Task: estimate the r²SCAN+rVV10 result for the 121Sb Mössbauer spectrum of orthorhombic Mg1 Sb5 Sc4 in Immm, #71.
Answer: site-averaged isomer shift δ_IS (rel. to InSb) 1.02 mm/s

Q: What does r²SCAN+rVV10 give for rhombohedral Cl12 Re1 Tl6 in R3̄, #148?
A: The Tl 6s partial density of states at the Fermi level per eV per Tl atom is 0.36, the Tl 6p partial density of states at the Fermi level per eV per Tl atom is 0.031, the Re 5d partial density of states at the Fermi level per eV per Re atom is 1.48 and the Cl 3p partial density of states at the Fermi level per eV per Cl atom is 0.37.

Q: What does r²SCAN give for KNa2ThF8 in I-4m2?
A: The F 2p orbital occupancy per atom is 5.5 and the occupied F 2p band center relative to the Fermi level is -1.16 eV.

Q: What does HSE06 give for tetragonal S1 Si2 Te1 Zr2 in P4mm, #99?
A: The calculated electronic band gap is 0.00 eV.